Computed values

* borophosphosilicate glass with three B and two P to 14 Si (modelled as Si28B6P4O75), reaction Si-O + CH3OH → Si-OCH3 + H-O of one molecule with one Si-O bond, at one 1.6 Å bond picked as typical, with the attacked Si bonded to 4 O, and the leaving O to 2 Si at an angle of 138° to the bond: transition-state theory on r2SCAN+rVV10 (remark: not checked against measurements; the glass is a bond-switching model; may be several orders of magnitude too high; a higher saddle may lie on the way; no tunnelling or back reaction) log10 of the first-order rate constant in s⁻¹ at 25 °C for a molecule adjacent to the bond -12.2, common logarithm of the rate per bond in s⁻¹ at sorption equilibrium with 1 bar of gas at 25 °C -24.8
* CaMgSi2O6 in non-crystalline form, reaction Mg-O + NH3 → Mg-NH2 + H-O of one molecule with one Mg-O bond, at one 2.01 Å bond picked for a low transition state, with the attacked Mg bonded to 4 O, and the leaving O to 1 Si, 2 Mg and 1 Ca at angles of 87°, 113° and 126° to the bond: transition-state theory on r2SCAN+rVV10 (remark: not checked against measurements; a learned potential made the glass; other bonds change too; may be several orders of magnitude too high; the search is unsure in glasses with a metal; rough, as the saddle's unstable mode wasn't resolved; no tunnelling or back reaction) log10 of the first-order rate constant in s⁻¹ at 25 °C for a molecule adjacent to the bond -10.0, common logarithm of the rate per bond in s⁻¹ at sorption equilibrium with 1 bar of gas at 25 °C -10.7
* inward diffusion of S at the W(100) surface, 1.2 S atoms/nm², from its most stable site on the surface to that 2.15 to 4.3 Å deep: RPBE + harmonic transition-state theory on rescaled rev-vdW-DF2 geometries and vibrations (remark: not checked against measurements; the saddle leads to a state with a displaced host atom) decadic logarithm of the 200 °C rate coefficient in s⁻¹ -56.8, decadic logarithm of the 300 °C rate coefficient in s⁻¹ -44.7, decadic logarithm of the 400 °C rate coefficient in s⁻¹ -36.2
* inward diffusion of P at the Si/Ti-terminated Ti5Si3(0001) surface, 2.1 P atoms/nm², from its most stable site up to 2.15 Å deep to that 2.15 to 4.3 Å deep: r2SCAN+rVV10 + harmonic transition-state theory on rescaled rev-vdW-DF2 geometries and vibrations (remark: not checked against measurements; the slab may have a lower magnetic state) decadic logarithm of the 200 °C rate coefficient in s⁻¹ -25.9, decadic logarithm of the 300 °C rate coefficient in s⁻¹ -19.1, decadic logarithm of the 400 °C rate coefficient in s⁻¹ -14.3
* inward diffusion of N at the Ru(10-11) surface, 1.5 N atoms/nm², from its most stable site on the surface to that up to 2.15 Å deep: RPBE + harmonic transition-state theory on rescaled rev-vdW-DF2 geometries and vibrations (remark: the same calculation in rev-vdW-DF2 missed its lab check) decadic logarithm of the 200 °C rate coefficient in s⁻¹ -11.1, decadic logarithm of the 300 °C rate coefficient in s⁻¹ -6.9, decadic logarithm of the 400 °C rate coefficient in s⁻¹ -4.0
* LaAlO3 in non-crystalline form, reaction La-O + CH3OH → La-OCH3 + H-O of one molecule with one La-O bond, at one 2.33 Å bond picked as typical, with the attacked La bonded to 7 O, and the leaving O to 1 Al and 2 La at angles of 98° and 131° to the bond: transition-state theory on r2SCAN+rVV10 (remark: not checked against measurements; a learned potential made the glass; other bonds change too; may be several orders of magnitude too high; the search is unsure in glasses with a metal; the attacked bond doesn't fully break; a higher saddle may lie on the way; no tunnelling or back reaction) log10 of the first-order rate constant in s⁻¹ at 25 °C for a molecule adjacent to the bond -2.1
* amorphous Si36O75H6 cell representing SiO2 with one OH per six silicon atoms, reaction Si-O + CH3OH → Si-OCH3 + H-O of one molecule with one Si-O bond, at one 1.63 Å bond picked for a low transition state, with the attacked Si bonded to 4 O, and the leaving O to 2 Si at an angle of 136° to the bond: transition-state theory on r2SCAN+rVV10 (remark: not checked against measurements; the glass is a bond-switching model; other bonds change too; may be several orders of magnitude too high; no tunnelling or back reaction) log10 of the first-order rate constant in s⁻¹ at 25 °C for a molecule adjacent to the bond 3.8, common logarithm of the rate per bond in s⁻¹ at sorption equilibrium with 1 bar of gas at 25 °C -2.0
* inward diffusion of Cl at the Si-terminated C54-TiSi2(111) surface, axes a < b < c, 1.5 Cl atoms/nm², from its most stable site on the surface to that 2.15 to 4.3 Å deep: BEEF-vdW + harmonic transition-state theory on rescaled rev-vdW-DF2 geometries and vibrations (remark: not checked against measurements; the clean surface is partly reconstructed; the saddle leads to a state with a displaced host atom) decadic logarithm of the 200 °C rate coefficient in s⁻¹ -44.2, decadic logarithm of the 300 °C rate coefficient in s⁻¹ -34.4, decadic logarithm of the 400 °C rate coefficient in s⁻¹ -27.5